We ran DD-r²SCAN on substitutional carbon on the oxygen site (CO) in m-HfO2 (O site with 3 Hf ligands, mean bond length 2.08 Å, net spin moment 0 μB when the charge is +2 and 1 μB when it is +1, metastable geometry at charge +2) (remark: one charge is never the lowest (negative U); the spin is unsure; a lower electronic state was found; from an extrapolated curve; such barriers missed their lab check, and real ones can be far lower) and found that its classical barrier to electron trapping by the defect in charge state +2, from configuration-coordinate curves is 1.17 eV.